DFT results

| Crystal | Symmetry | Method | Result |
|---|---|---|---|
| LuNbNS | P63mc | PBE | density 8.88 g/cm³; energy above competing phases 221 meV/atom; cohesive energy 6.21 eV/atom; states at Fermi level 0.45 per eV per atom |
| CsMn3CdAs3 | P2221 | r2SCAN | density 5.27 g/cm³; energy above competing phases 17 meV/atom; cohesive energy 3.02 eV/atom |
| Ta3Mn3SiB2 | P-62m | r2SCAN | density 11.92 g/cm³; energy above competing phases 70 meV/atom; cohesive energy 6.14 eV/atom; states at Fermi level 0.17 per eV per atom |
| Cr5TeI8 | C2/m | r2SCAN | density 4.83 g/cm³; energy above competing phases 42 meV/atom; cohesive energy 2.67 eV/atom |
| LiMg2Tl | Fm-3m | PBE | density 5.03 g/cm³; energy above competing phases 17 meV/atom; cohesive energy 1.76 eV/atom; states at Fermi level 0.31 per eV per atom |
| Cs2NiGeBr6 | P-6m2 | r2SCAN | density 4.35 g/cm³; energy above competing phases 22 meV/atom; cohesive energy 3.03 eV/atom |
| BeFe4S5 | P4/n | r2SCAN+rVV10 | density 3.60 g/cm³; energy above competing phases 104 meV/atom; cohesive energy 4.47 eV/atom |
| Tl2CuF4 | P21/c | r2SCAN+rVV10 | density 7.72 g/cm³; energy above competing phases 25 meV/atom; cohesive energy 3.66 eV/atom |